First-principles data

the homogeneous gas-phase protolytic reaction between Nb(NH2)F4 and NH3 producing Nb(NH2)2F3 and HF was studied in ωB97X-D3(BJ), where its Nb–F interatomic distance for the bond that reacts in the first reactant equals 1.85 Å, its Mayer bond order in reactant 1 of the Nb–F bond involved in the reaction equals 0.92, its Hirshfeld partial charge on the Nb atom of the first reactant equals 1.08 e, its length of the reacting H–N bond in the second reactant equals 1.01 Å and its H–N Mayer bond order in the second reactant (reacting bond) equals 1.00.